DFT results

1. Sr<sub>2</sub>TiCrO<sub>6</sub> in Fm-3m, no. 225, neutral Ti vacancy defect, 40 atoms per supercell: DFT-PBEsol density of states N(E) averaged over approximately E<sub>F</sub> ± 0.4 eV 0.196 states/eV per atom, spin polarization around the Fermi energy 86.20 %, net μ<sub>spin</sub> per cell 4 μ_B, largest local magnetic moment (spin contribution) 1.435 μ_B